r2SCAN predicts that the recoil ejection of H from the surface of modified H:Si(110), 1 ML H on top Si sites plus 1.6 H per nm² (kick along the outward normal to the H atom, which has 1 H-Si bond to the surface and is outermost, 1.25 nm² cell at 0 K) (remark: Bader's method divides the host's own bonds unreliably) has an average QTAIM charge of the Si atoms directly bonded to it before the impulse of 1.33 e.
ωB97M-V//r2SCAN+rVV10 predicts that the reaction PH3(g) → PH2* + H* (dissociative adsorption; PH2 goes to the Ga atom and H to the As atom) at two bonded surface atoms (bare Ga and bare As) on clean GaAs(111)A-(2×2) surface (1.66 nm² cell) (remark: not checked against measurements) has an adsorption energy before reaction (negative if bound) of -0.47 eV and a reaction energy ΔE, separated reactants → product of -0.28 eV.
DD-RSH-CAM gives Sb substituting for Ga (SbGa) in GaAl3P4 [P-43m] (an ordered alloy) a nearest-neighbour distance dNN of Sb (neighbour: P), charge -1 of 2.58 Å and an antimony displacement from the lattice site in the -1 charge state of 0.71 Å.
r2SCAN molecular dynamics predicts that the recoil ejection of Br from the surface of initially bare Ge(100), with buckled dimers (p(2×2)), then modified (added HBr: 0.8 per nm²) (kick along the outward normal to the Br atom, which has 1 Br-Ge bond to the surface and is outermost, 1.28 nm² cell at 0 K, one trajectory after a recoil of 3.839 eV) has a restoring force F acting on the recoiling Br atom at 18.39 fs of 1.87 eV/Å, a restoring force F acting on the recoiling Br atom at 38.19 fs of 1.67 eV/Å, a restoring force F acting on the recoiling Br atom at 60.19 fs of 1.33 eV/Å, a restoring force F acting on the recoiling Br atom at 90.99 fs of 0.95 eV/Å and a restoring force F acting on the recoiling Br atom at 126.19 fs of 0.39 eV/Å.
r2SCAN predicts that N-decorated O vacancy near the interface of amorphous HfO2 on amorphous SiO2 (0.3 Å into the amorphous HfO2 from interface 1) (remark: one site in one model; a lower structure may be missing; not checked against measurements) has a binding energy with respect to atomic N (positive = exothermic binding), q = +2 → +2 of 1.21 eV, a binding energy Eb referenced to an isolated N atom, positive for a bound state, for the Fermi level at the valence band maximum of amorphous HfO2 of 1.21 eV and a binding energy of N relative to a free N atom (positive if bound), Fermi level at midgap of amorphous HfO2 of 6.15 eV.
HSE06 (partly with r2SCAN force constants) + T-matrix and Boltzmann transport gives C substituting for O (CO) in cassiterite (tin(IV) oxide) (charge -1, 1 unpaired electron, no free-carrier scattering, 1e20 defects/cm³) (remark: the same calculation in r2SCAN missed its lab check on dopants that give free carriers; leaves out scattering by the defect's spin or reorientation) an avg. phonon-defect scattering rate (ΔM only, f = 1.5 THz) of 0.00076 ns⁻¹, an avg. phonon-defect scattering rate (ΔM only, f = 2 THz) of 0.0022 ns⁻¹, an avg. phonon-defect scattering rate (ΔM only, f = 3 THz) of 0.0089 ns⁻¹, an avg. phonon-defect scattering rate (ΔM only, f = 4 THz) of 0.034 ns⁻¹, an avg. phonon-defect scattering rate (ΔM only, f = 6 THz) of 0.61 ns⁻¹ and an avg. phonon-defect scattering rate (ΔM only, f = 8 THz) of 9.9 ns⁻¹.
r2SCAN+rVV10 predicts that the reaction S(g) → S(surface) on clean ZrN(100) surface after uptake of 9.5 S atoms/nm² (0.84 nm² cell) (remark: not checked against measurements; a rebuilt layer, which a real surface needn't reach; the slab may be too thin) has a coverage-averaged reaction energy, 0 → this coverage of -4.84 eV.
TASK on r2SCAN+rVV10 geometries gives a short-circuited Pd(111)/ZrO2(001)/Pd(111) capacitor with a polar Pca2_1 film (8 cation planes thick, fcc Pd strained to fit the film, abrupt single-domain model, polarization counted from cubic fluorite) (remark: not checked against measurements; the electrode is strained by up to 5.9%) an out-of-plane electric field in the film (negative when opposite to the polarization) of 4.0 MV/cm.
harmonic transition-state theory on rev-vdW-DF2 predicts that the C54-TiSi2(111) surface step SiH3N(CH3)2(a) → SiH2N(CH3)2(a) + H(a) (Si-terminated, 3.7 N(CH3)2/nm² preadsorbed) (1.36 nm² cell) (remark: this method missed its lab check on clean surfaces' barriers; the layer rearranges into a higher form than its reference, and a lower one may exist; any barrier to entering the layer is left out; may be too fast, as any rise to the separated fragments isn't counted) has a log10 of the unblocked reaction probability per gas-surface encounter at 300 °C (no blocking by the layer) of -6.9.
r2SCAN gives amorphous InGaZnO4 (quenching rate = 270 K/ps) with one O atom replaced by F (at an O site originally bonded to Ga at 1.88 Å, In at 2.08 Å, Zn at 2.28 Å, In at 2.36 Å) (remark: a learned potential made the glass; not checked against measurements; one site in one model; includes a lasting rearrangement of the glass) a Fermi level, counted upwards from the conduction band minimum, at which the ion takes two electrons and parts into a neutral O vacancy and a distant ion (charge +1) of 0.42 eV.
DD-PBE0 + transition-state theory with r2SCAN prefactors predicts that H_i defect in amorphous In-W oxide, cation ratio In:W = 5:1 (mean over samples) (remark: a learned potential made the glass; the activation energy is too high, to judge by measurements on In-Ga-Zn oxides) has an activation energy of the defect diffusion coefficient, charge +1, 100–400 °C of 1.32 eV.
LDA gives a bilayer of SnSSe (S-Sn-Se from the bottom) on PtSe2 sliding from AbC AbC to AbC BcA stacking (sites lettered from the bottom, anions in capitals, strained to a common lattice) (remark: not checked against measurements; rough, as the gap is nearly or fully closed) a change in the electrostatic potential rise from the vacuum below to the vacuum above of -59.0 mV, a switchable 2D polarization (half the absolute change in out-of-plane dipole moment per unit area) of 0.261 pC/m, a barrier for layer sliding away from the AbC AbC registry of 49.69 meV per unit cell, a sliding barrier normalized by interface area, out of AbC AbC stacking of 4.221 meV Å⁻², a sliding energy barrier from AbC BcA stacking of 24.67 meV per unit cell and a maximum restoring shear stress for interlayer sliding away from AbC AbC stacking of 1032 MPa.